{"compound": "BaPb3", "space_group": "Pm-3m", "method": "PBE", "density [g/cm³]": 9.25, "decomposition energy ΔEd (compound minus competing phases) [meV atom⁻¹]": 10, "cohesive energy per atom [eV per atom]": 3.05, "total density of states (TDOS) at EF [per eV per atom]": 0.26, "measured": "BaPb3 (Mg3In type, R-3m): density = 9.62 g/cm³ (single crystal, X-ray density, single-crystal X-ray diffraction)"}
{"compound": "HfP2S6", "space_group": "Fdd2", "method": "r2SCAN+rVV10", "density [g/cm³]": 3.06, "decomposition energy ΔEd (compound minus competing phases) [meV atom⁻¹]": -19, "cohesive energy per atom [eV per atom]": 4.36}
{"compound": "TaO(AsO4)", "space_group": "P212121", "method": "r2SCAN", "density [g/cm³]": 5.23, "decomposition energy ΔEd (compound minus competing phases) [meV atom⁻¹]": -56, "cohesive energy per atom [eV per atom]": 5.80}
{"compound": "1T-TiSe2", "space_group": "P-3m1", "method": "r2SCAN+rVV10", "density [g/cm³]": 5.17, "decomposition energy ΔEd (compound minus competing phases) [meV atom⁻¹]": -40, "cohesive energy per atom [eV per atom]": 4.74, "total density of states (TDOS) at EF [per eV per atom]": 0.18, "measured": "density = 5.26 g/cm³ (hexagonal), cohesive energy = 4.49 eV per atom (heats of formation)"}
{"compound": "Th2C", "space_group": "Fd-3m", "method": "r2SCAN", "density [g/cm³]": 10.53, "decomposition energy ΔEd (compound minus competing phases) [meV atom⁻¹]": 44, "cohesive energy per atom [eV per atom]": 6.75, "total density of states (TDOS) at EF [per eV per atom]": 0.84}
{"compound": "MgVO2(PO4)", "space_group": "P1", "method": "r2SCAN", "density [g/cm³]": 3.50, "cohesive energy per atom [eV per atom]": 5.53}
{"compound": "HgGaBSe4", "space_group": "I-4", "method": "r2SCAN", "density [g/cm³]": 5.93, "decomposition energy ΔEd (compound minus competing phases) [meV atom⁻¹]": 34, "cohesive energy per atom [eV per atom]": 3.18}
{"compound": "Y2O", "space_group": "I4_1/amd", "method": "r2SCAN", "density [g/cm³]": 5.33, "total density of states (TDOS) at EF [per eV per atom]": 0.63}
{"compound": "CaIn2", "space_group": "P6_3/mmc", "method": "r2SCAN", "density [g/cm³]": 5.54, "decomposition energy ΔEd (compound minus competing phases) [meV atom⁻¹]": -120, "cohesive energy per atom [eV per atom]": 2.89, "total density of states (TDOS) at EF [per eV per atom]": 0.12}
{"compound": "CaZnOSe", "space_group": "P6_3mc", "method": "r2SCAN", "density [g/cm³]": 4.45, "decomposition energy ΔEd (compound minus competing phases) [meV atom⁻¹]": 24, "cohesive energy per atom [eV per atom]": 4.24}
{"compound": "RbLiCl2", "space_group": "Cmcm", "method": "r2SCAN+rVV10", "density [g/cm³]": 2.60, "decomposition energy ΔEd (compound minus competing phases) [meV atom⁻¹]": -4, "cohesive energy per atom [eV per atom]": 3.48}
{"compound": "Ca2IrH6", "space_group": "Fm-3m", "method": "PBEsol", "density [g/cm³]": 5.03, "total density of states (TDOS) at EF [per eV per atom]": 0.15}
{"compound": "TaNbS8", "space_group": "Cc", "method": "r2SCAN", "density [g/cm³]": 3.62, "decomposition energy ΔEd (compound minus competing phases) [meV atom⁻¹]": 23, "cohesive energy per atom [eV per atom]": 4.54}
{"compound": "Ba3TiGe2O9", "space_group": "C2/c", "method": "r2SCAN+rVV10", "density [g/cm³]": 4.54, "decomposition energy ΔEd (compound minus competing phases) [meV atom⁻¹]": 48, "cohesive energy per atom [eV per atom]": 5.83}
{"compound": "Fe2IrZn", "space_group": "P4/mmm", "method": "r2SCAN", "density [g/cm³]": 11.80, "decomposition energy ΔEd (compound minus competing phases) [meV atom⁻¹]": 150, "cohesive energy per atom [eV per atom]": 4.54, "total density of states (TDOS) at EF [per eV per atom]": 0.22}
{"compound": "NiSe2", "space_group": "P-3m1", "method": "r2SCAN+rVV10", "density [g/cm³]": 6.65, "decomposition energy ΔEd (compound minus competing phases) [meV atom⁻¹]": 5, "cohesive energy per atom [eV per atom]": 3.78, "total density of states (TDOS) at EF [per eV per atom]": 0.43, "measured": "NiSe2 (cubic, Pa-3): density = 6.795 g/cm³ (293 K, X-ray cell volume)"}